{"compound": "SmMgSi", "space_group": "I4/mmm", "system": "element: Mg, temperature: 1200, vacancies: 2", "method": "PET-OMat, by classical dynamics", "log₁₀ D_tr of Mg (or upper bound) at 1200 K for a vacancy fraction of 2% on its sublattice (universal-potential MD) [cm²/s]": -6.14, "activation energy for Mg diffusion with 2% Mg vacancies from MD with a universal potential [eV]": 0.41}